First-principles data

Calculations on a neutral Ga vacancy (site 1 of 3) in Y4PtGa3 (P1) (32-atom cell, from the pure elements) with HSE (remark: doubtful: it includes the strain energy of another functional's geometry) yield a formation enthalpy of 2.23 eV.

Calculations on a neutral $\mathrm{Mg_{i}}$ center in Mg$_6$NiO$_8$ (Fm$\bar{3}$m) (supercell of 30 atoms) with GGA-PBEsol yield a total magnetization of the cell of 2 μB and a maximum site-projected spin moment of 0.790 μB.

With PET-OMat-S (machine-learned potential), we obtain for a neutral Sn vacancy (site 2 of 2) in a sheet of SnBiSbTe4 (28-atom cell, from the pure elements) a formation enthalpy of 0.93 eV.

Calculations on the (101) surface of δ′-Ti2N (I41/amd) (14.9 Å film) with HSE (remark: doubtful: it includes the strain energy of another functional's geometry) yield a γ$_{surf}$ of 2.68 J m⁻².

Calculations on a $\mathrm{Nb_{Ti}}$ center (site 5 of 5) in Ti$_5$Ga$_{11}$ (P4mm) (Nb doping level: 20%) with HSE yield an average DOS within approximately ±0.4 eV of the Fermi level of 0.274 states/eV per atom.

Calculations on a $\mathrm{Be_{P}}$ center in Ag$_3$PSe$_4$ (Pmn2$_1$) (1 of 4 replaced) with r²SCAN yield a computed largest energy gap near the Fermi level of 0.936 eV and a computed energy of the lowest unoccupied state relative to the highest occupied state of 0.000 eV.

Calculations on a $\mathrm{Nb_{V}}$ center in magnesium orthovanadate (Mg$_3$V$_2$O$_8$) (R$\bar{3}$m) (1 of 4 replaced) with TASK yield a computed largest energy gap near the Fermi level of 3.940 eV and a computed energy of the lowest unoccupied state relative to the highest occupied state of 3.940 eV. As measured, undoped Mg3V2O8 (Cmce) has an optical gap of 3.85 eV (fundamental absorption boundary, optical absorption).

Calculations on ScPtSn (P$\bar{6}$2m) with GGA-PBEsol yield an average DOS within approximately ±0.4 eV of the Fermi level of 0.337 states/eV per atom.

Calculations on a neutral $\mathrm{V_{In}}$ center (site 4 of 5) in In$_5$Ga$_2$As$_2$Sb$_5$ (R3m) (supercell of 42 atoms) with LDA yield an average DOS within approximately ±0.4 eV of the Fermi level of 0.220 states/eV per atom.

Calculations on a neutral $\mathrm{V_{Ag}}$ center (site 4 of 5) in Ag$_5$Cu$_4$ (I4mm) (supercell of 36 atoms) with HSE yield an average DOS within approximately ±0.4 eV of the Fermi level of 0.241 states/eV per atom.

Calculations on In substituting for Mg in MgZr6Al (P4/mmm) (1 in 4) with BEEF-vdW yield an average DOS within approximately ±0.4 eV of the Fermi level of 0.951 states/eV per atom.

With r²SCAN, we obtain for CuBiTe$_3$ (Cmc2$_1$) a formation enthalpy of -0.13 eV per atom.